Crystal	Symmetry	Case	Method	Remark	Result
(101)-oriented Ca$_{2}$Rh surface	I4/mcm, No. 140	6.9 Å thin film	DFT-r2SCAN	-	DOS within ~0.2 eV of E$_{F}$ 0.833 states/eV per atom
(11$\bar{2}$0)-oriented CoPt$_{3}$ surface	R$\bar{3}$m, No. 166	5.4 Å thin film	DFT-r2SCAN	-	DOS within ~0.2 eV of E$_{F}$ 1.035 states/eV per atom; spin polarisation of the electronic states near the Fermi level -32.92 %; maximum atom-resolved spin moment 2.338 μB
(100)-oriented SrFeRhAs$_{2}$ surface	I$\bar{4}$m2, No. 119	6.0 Å thin film	DFT-HSE06	-	DOS within ~0.2 eV of E$_{F}$ 0.201 states/eV per atom; spin polarisation of the electronic states near the Fermi level 49.04 %; maximum atom-resolved spin moment 3.056 μB
TiIrO$_{4}$	-	(110) thin film, thickness ≈ 9 Å, indexed as {100} in the underlying tetragonal cell, S substituted for the outermost O	DFT-PBEsol	-	DOS within ~0.2 eV of E$_{F}$ 0.522 states/eV per atom
(100)-oriented SrCa$_{2}$Pd$_{2}$ surface	P4/mbm, No. 127	7.9 Å thin film	DFT-r2SCAN	doubtful	DOS within ~0.2 eV of E$_{F}$ 0.384 states/eV per atom
(100)-oriented CoAl$_{3}$ surface	P4$_{2}$/mnm, No. 136	6.2 Å thin film	OFR2	-	DOS within ~0.2 eV of E$_{F}$ 0.650 states/eV per atom
Y$_{3}$Ni$_{2}$Si$_{2}$	Immm, No. 71	-	DFT-HSE06	-	DOS within ~0.2 eV of E$_{F}$ 0.460 states/eV per atom
(0001)-oriented MoPt$_{3}$Pd$_{3}$ surface	P6$_{3}$/m, No. 176	6.7 Å thin film	optB88-vdW	-	DOS within ~0.2 eV of E$_{F}$ 0.829 states/eV per atom
(001)-oriented Y$_{5}$Bi$_{4}$S surface	I4/m, No. 87	6.1 Å thin film	DFT-HSE06	doubtful	DOS within ~0.2 eV of E$_{F}$ 0.317 states/eV per atom
(110)-oriented MoP surface	I4$_{1}$md, No. 109	5.6 Å thin film	DFT-HSE06	-	DOS within ~0.2 eV of E$_{F}$ 0.731 states/eV per atom
(11$\bar{2}$0)-oriented YGaGe surface	P3m1, No. 156	8.2 Å thin film	r2SCAN+D3(BJ)-ATM	-	DOS within ~0.2 eV of E$_{F}$ 0.400 states/eV per atom
(110)-oriented Ca$_{3}$Pd$_{2}$As$_{4}$ surface	C2/m, No. 12	8.1 Å thin film	DFT (LDA)	-	DOS within ~0.2 eV of E$_{F}$ 0.371 states/eV per atom
Hf$_{2}$PdNi$_{3}$Al$_{2}$	P3m1, No. 156	-	DFT-HSE06	-	DOS within ~0.2 eV of E$_{F}$ 0.464 states/eV per atom
(10$\bar{1}$0)-oriented NiAs-type CoS surface	-	11.4 Å thin film	DFT-PBEsol	-	DOS within ~0.2 eV of E$_{F}$ 0.807 states/eV per atom
Sc3PdGe3	C2/m	(100) surface, 9.5 Å film	r2SCAN+rVV10	-	DOS within ~0.2 eV of E$_{F}$ 0.616 states/eV per atom
(10$\bar{1}$0)-oriented Y$_{6}$FeSn$_{2}$ surface	P$\bar{6}$2m, No. 189	20.9 Å thin film	DFT-PBEsol	-	DOS within ~0.2 eV of E$_{F}$ 0.937 states/eV per atom; spin polarisation of the electronic states near the Fermi level 0.61 %; maximum atom-resolved spin moment 1.481 μB
VCr	Imma	(110) surface, 4.7 Å film	DFT (LDA)	-	DOS within ~0.2 eV of E$_{F}$ 1.238 states/eV per atom
(100)-oriented BaAu$_{2}$AgGa surface	I$\bar{4}$m2, No. 119	8.9 Å thin film	DFT-r2SCAN	doubtful	DOS within ~0.2 eV of E$_{F}$ 0.419 states/eV per atom
(10$\bar{1}$1)-oriented Ti$_{2}$Cr$_{2}$C$_{3}$ surface	R$\bar{3}$m, No. 166	12.7 Å thin film	DFT-PBEsol	-	DOS within ~0.2 eV of E$_{F}$ 0.716 states/eV per atom; spin polarisation of the electronic states near the Fermi level -0.05 %; maximum atom-resolved spin moment 0.697 μB
(110)-oriented TiRhCu surface	I4mm, No. 107	11.1 Å thin film	BLYP	-	DOS within ~0.2 eV of E$_{F}$ 0.770 states/eV per atom
Mn$_{2}$VS$_{4}$	C2/m, No. 12	-	DFT-PBEsol	-	DOS within ~0.2 eV of E$_{F}$ 0.740 states/eV per atom; spin polarisation of the electronic states near the Fermi level -38.35 %; Hill shear modulus 60.73 GPa; Hill-averaged Young's modulus 146.6 GPa; maximum atom-resolved spin moment 2.045 μB; Poisson's ratio (Voigt–Reuss–Hill average) 0.207
(10$\bar{1}$0)-oriented Ti$_{3}$Ir$_{2}$In$_{3}$ surface	P$\bar{6}$2m, No. 189	19.0 Å thin film	r2SCAN+SOC	-	DOS within ~0.2 eV of E$_{F}$ 0.490 states/eV per atom
Ti6CBi2	I4/mmm	(101) surface, 19.4 Å film	WC	doubtful: the average over energy may be far from the value at the Fermi level itself, and can even change the other way	DOS within ~0.2 eV of E$_{F}$ 1.080 states/eV per atom
Y$_{2}$ZnIn	Fm$\bar{3}$m, No. 225	-	DFT (LDA)	-	DOS within ~0.2 eV of E$_{F}$ 0.766 states/eV per atom; mean magnitude of the group velocity on the Fermi surface 3.081 10⁵ m/s